LiCl, (110) film, t ≈ 12 Å, outermost Li atoms replaced with Cu | DFT (PBEsol) | calculated smallest direct gap: 2.664 eV